Simulation summary

[HISS] missing Ge atom close to the HfO₂/Ge(001) heterointerface, 1.8 Å into the Ge from interface 1, the upper (001) face of Ge against HfO2, at a site bonded to 4 Ge (remark: one site in one model; shallow levels aren't counted; the defect moves or rebonds away from this site; includes a wider rearrangement of the stack): ground-state charge state in the p-type limit (E_F at the Ge VBM) = 4 e, stable charge state at the Ge CBM = 2 e
[r²SCAN] interstitial H near the Al₂O₃/Ge(001) interface, 0.9 Å into the amorphous Al2O3 from interface 1, the upper (001) face of Ge against Al2O3, bonded to 1 O at charge +1, bonded to 1 O at charge -1 (remark: one site in one model; shallow levels aren't counted; includes a wider rearrangement of the stack; the H stays a proton, with its electrons on the stack's own atoms): ground-state charge state in the p-type limit (E_F at the Ge VBM) = 1 e, stable charge state at the Ge CBM = -1 e
[HISS] an O vacancy with added H and F near the interface of GeO2 on Ge(001), 0.4 Å into the amorphous GeO2 from interface 1 (remark: one site in one model; shallow levels aren't counted): ground-state charge state in the p-type limit (E_F at the Ge VBM) = 2 e, stable charge state at the Ge CBM = 0.00 e